DFT results

r2SCAN+rVV10 shifted to the HSE06 gap predicts that C₁₄H₁₃NO [Pc] has an ideal solar cell efficiency η (thickness L = 0.5 μm, direct absorption) of 2.5 %.

r2SCAN gives A15 Mo₃Ge an energy of the lowest plasmon mode of 21.93 eV.

r2SCAN predicts that MnSbF₂ [R3̄m] has a Curie temperature (Tc) of 12 K, a TMF of 21 K, a Weiss constant θ of 21 K and a bandwidth of spin-wave excitations of 3.1 meV.

r2SCAN + SOC predicts that the zinc tin phosphide ZnSnP₁₄ [Pnma] (remark: The undoped crystal's own electrons and holes change the coefficient by 10 μV/K or more up to 10¹⁸ per cm³ at 900 K, and the second set's often at heavier doping and lower temperature too. Those values hang on the gap, and on giving electrons and holes the same relaxation time. r2SCAN usually makes a gap too narrow. In the DFT code and without spin-orbit coupling, HSE06 gives these bands a gap of 1.88 eV) has an intrinsic Seebeck coefficient at 600 K with DOS scattering of -371 uV/K.

r2SCAN gives La₃CoGa₂ intermetallic [C2/c] a magnetic moment per atom of 0.00 μB per atom.

HSE06 gives Se-site As in marcasite-type FeSe₂ an acceptor level (−1/0) above Ev of 0.74 eV and an acceptor level (−1/0) below Ec of 0.85 eV.

r2SCAN + SOC gives Y₂MnCo₂ intermetallic [Immm] a magnetocrystalline anisotropy constant of 0.48 MJ/m³ and a magnetic anisotropy energy (MAE) of 0.094 meV per magnetic atom.

r2SCAN+U predicts that Sr3Cr2O7 [Cmce] has an E_above_hull of 6 meV atom⁻¹ and a density ρ of 5.41 g/cm³.

r2SCAN with HSE06 band edges gives Zr on Ba's site in Ba2ZrTiO6 [Fm-3m] (remark: further charges may be stable) a double donor level (+1/+2) below Ec of 0.17 eV.

r2SCAN predicts that ordered Hf₀.₅Ti₀.₅MnIrAl [P4̄m2] has a Vzz(Ir) of 2.20 ×10²¹ V/m², an asymmetry parameter of the electric field gradient at Ir of 0.99, a modulus of the iridium nuclear quadrupole coupling e²Qq/h of 43.5 MHz and a highest NQR transition frequency for Ir of 25.0 MHz.

r2SCAN with HSE06 band edges gives a Nd-site vacancy in Ba₂NdSbO₆ [R3̄] (remark: 4f levels left out) a triple donor level (+2/+3) above Ev of 0.70 eV, a triple donor level (+2/+3) below Ec of 5.03 eV, a double donor level (+1/+2) above Ev of 1.16 eV, a double donor level (+1/+2) below Ec of 4.57 eV, a donor level (0/+1) above Ev of 1.22 eV and a donor level (0/+1) below Ec of 4.50 eV.

r2SCAN+rVV10 with HSE06 band edges gives a zircon-type YVO₄ (100)/cubic PbS (111) heterostructure (remark: this method missed its lab check) a conduction band offset Ec(YVO₄) − Ec(PbS) of -0.06 eV.

r2SCAN predicts that Y₄PdIn intermetallic [F4̄3m] has an interstitial electron count per f.u. of 0.21.

r2SCAN+rVV10 predicts that P21212 Pd7Se4(010) on Pa-3 MgTe2(100) (remark: this method failed a lab check: work of separation) has a W_sep of 0.90 J m-2.

r2SCAN+rVV10 predicts that the Bi (0001)–CaF₂ (111) (fluorite type) interface has an interlayer distance at the interface of 2.98 Å.

r2SCAN+rVV10 with HSE06 band edges gives an orthorhombic PdSe₂ (001)/cubic SiGe (110) heterostructure a conduction band offset Ec(PdSe₂) − Ec(SiGe) of -0.05 eV.

r2SCAN+rVV10 gives 1L-BiOI/1L-GeI₂ an interfacial dipole of 0.007 eV.

r2SCAN + SOC gives La₂Co₃ intermetallic [Cmce] a magnetocrystalline anisotropy constant of 0.30 MJ/m³ and a magnetic anisotropy energy (MAE) of 0.062 meV per magnetic atom.

r2SCAN predicts that YCrIn5 [P4/mmm] has an E_above_hull of 15 meV atom⁻¹.

r2SCAN+rVV10 gives the 119Sn Mössbauer parameters of Ba₂RhSn intermetallic [R3m] a quadrupole splitting (QS) at the Sn site of -1.20 mm/s, a Vzz(Sn) of 14.4 ×10²¹ V/m² and an asymmetry parameter of the electric field gradient at Sn of 0.04.

r2SCAN predicts that the copper zinc hafnium sulfide Cu₂ZnHfS₄ [I4̄2m] has an rms displacement of Cu along c at 298 K of 0.153 Å, a Cu RMS displacement ⊥ c at 298 K of 0.134 Å, an rms displacement of Zn along c at 298 K of 0.116 Å, a Zn RMS displacement ⊥ c at 298 K of 0.122 Å, an rms displacement of Hf along c at 298 K of 0.103 Å and a Hf RMS displacement ⊥ c at 298 K of 0.097 Å.

r2SCAN gives La₈Ir₂Pt₃ intermetallic [C2/m] a Vzz(Ir) of 5.13 ×10²¹ V/m², an asymmetry parameter of the electric field gradient at Ir of 0.95, a modulus of the iridium nuclear quadrupole coupling e²Qq/h of 101 MHz and a highest NQR transition frequency for Ir of 57.7 MHz.

r2SCAN gives the 193Ir Mössbauer spectrum of LaIr3Sn2 [P6/mmm] a quadrupole splitting (QS) at the Ir site of 1.33 mm/s, a Vzz(Ir) of 8.15 ×10²¹ V/m² and an asymmetry parameter of the electric field gradient at Ir of 0.61.

r2SCAN with HSE06 band edges gives Al-site Ti in kyanite (Al₂SiO₅) [P1̄] (2i site, fractional coordinates 0.45, 0.7, 0.7, growth regime where this defect forms most readily) a ΔHf (EF = E_VBM + Eg/2) of 0.49 eV.